Computed values

B2 ruthenium aluminide (Pm-3m, No. 221), uniaxial [001] strain of +1.2%; LDA; density of states within about 0.2 eV of the Fermi level: 0.806 states/eV per atom; mean Fermi velocity: 5.479 10⁵ m/s
CoNi2Si6 (P-3m1), -0.75% biaxial strain in the (0001) plane; LDA; density of states within about 0.2 eV of the Fermi level: 0.194 states/eV per atom
AlB2-type hafnium diboride; PBEsol+SOC; density of states within about 0.2 eV of the Fermi level: 0.099 states/eV per atom
NbMo (R-3m); LDA; density of states within about 0.2 eV of the Fermi level: 0.828 states/eV per atom; mean Fermi velocity: 6.083 10⁵ m/s; energy relative to the Cmm2 structure: 335.5 meV/atom
NiSnN2 (P3m1, No. 156); BLYP; density of states within about 0.2 eV of the Fermi level: 0.646 states/eV per atom; mean Fermi velocity: 2.839 10⁵ m/s
TaMoSe3Te (P3m1, No. 156); rVV10; density of states within about 0.2 eV of the Fermi level: 0.492 states/eV per atom
MgAgZnGe (F-43m); GGA-PBE; density of states within about 0.2 eV of the Fermi level: 0.454 states/eV per atom; mean Fermi velocity: 9.924 10⁵ m/s
SnMoS2Se2 (P3m1), +1.6% biaxial strain in the (0001) plane; rVV10; density of states within about 0.2 eV of the Fermi level: 0.270 states/eV per atom; energy relative to the unstrained cell: 4.645 meV/atom; mean in-plane stress, positive in tension: 2.165 GPa